DFT results

α-cristobalite SiO2(101) with 4.9 single silanols per nm², etch step (*O)SiF(CH3)2 + HF(g) + H2O(g) → *OH + H2O(g) + SiF2(CH3)2(g) (HF breaking the last Si-O back bond, with H2O as the proton's relay), 1.63 nm² cell | r2SCAN+rVV10 | new O-H bond length in the product: 0.96 angstrom